Simulation summary

Within HSE06 ΔSCF on r2SCAN+rVV10 geometries, a surface N atom (bonded to 2 Si, and to C of the adsorbate; 0.3 Å below the adsorbate-free surface's top heavy atom; one of 2 alike) beside intact adsorbed Mo(CO)6 on bare (0001) β-Si₃N₄ (adsorbed at an areal density of 0.67/nm²) (remark: its lab check passed, but had no case like this; the surface is metastable, as it has a lower form; at best metastable, as a reacted form is lower) is found to have a N 1s core ionization energy (relative to the vacuum level of the surface with no adsorbate, calibrated using one experimental peak) of 403.99 eV and a XPS chemical shift of N 1s from the substrate component of 1.34 eV.
An N atom (in a molecule with no bond to the surface; bonded to C and N; accepting 2 H bonds from O) of intact adsorbed 1,2,4-triazole on hydroxyl-covered (0001) face of alpha-Al₂O₃ bearing 15.3 bridged OH groups per square nanometre (adsorbed at an areal density of 0.73/nm²) was studied in PBEsol ΔSCF on r2SCAN+rVV10 geometries, where its N 1s core ionization energy (relative to the vacuum level of the surface with no adsorbate, calibrated using one experimental peak) equals 404.51 eV.